At the HISS level, Co5Cr (P-62m, no. 189) (on the lattice of CrIr5) shows a magnetic moment of 2.41 μB/atom. At the DFT (r2SCAN) level, KGaTe2 (I4/mcm) shows a volume of 32.6 Å³/atom. At the DFT (r2SCAN) level, LuSc2InN4 (I4/mmm) shows an electron effective mass of 0.35 m_e. According to DFT-PBEsol, Ga5PSb4 (R3m) has a lowest optical phonon at the zone centre (negative if imaginary) of 33.87 cm⁻¹. At the DFT-PBEsol level, I2SSr4Te (P2/m, no. 10) shows a lowest optical phonon at the zone centre (negative if imaginary) of 50.56 cm⁻¹. When HfSiO4 (zircon type (hafnon), I41/amd) is measured, the density is 6.97 g/cm³ (synthetic). At the DFT (r2SCAN) level, hafnium silicate (P21/m, no. 11) shows a density of 7.087 g/cm³, a mean distance to the nearest neighbour of 1.764 Å, a lattice constant a of 5.731 Å, a lattice constant b of 3.524 Å, a lattice constant c of 6.827 Å and a β of the conventional cell of 113.1 °. At the PET-MAD-S 1.6+D3(BJ) (machine-learned potential) level, CaMgSi (F-43m) shows a formation energy of -0.41 eV/atom. At the DFT (r2SCAN) level, CdO4Rb2Zr (I-4, no. 82) (remark: without LO-TO splitting) shows a highest zone-center phonon of 730 cm-1.